Simulation summary

[r2SCAN] interfacial Cl at coincident Ir(111)/w-AlN(000-1) (N-terminated), one solute atom per 0.77 nm², matched at 4:3 surface cells, rotated by 30°, AlN strained by 1% and 1% (remark: not checked against measurements; an idealized interface, with no sites tried inside the AlN): fracture-surface segregation energy of a solute in Ir, from a bulk substitutional site to the Ir fracture surface, negative if bound = -7.06 eV